{"formula": "amorphous SiO2", "case": "reaction Si-O + NH3 → Si-NH2 + H-O of one molecule with one Si-O bond, at one 1.63 Å bond picked as typical, with the attacked Si bonded to 4 O, and the leaving O to 2 Si at an angle of 126° to the bond", "xc": "r2SCAN on r2SCAN+rVV10 geometries", "remark": "barely checked against measurements; a learned potential made the glass; probably about 0.2 eV too low, to judge by coupled cluster on molecules", "transition-state energy (relative to the free gas and the empty glass) [eV]": 1.95}